compound & symmetry & functional & cell volume per atom [Å³ per atom] \\
\hline
MgSiSe3 & R-3, No. 148 & DFT-PBEsol & 21.0 \\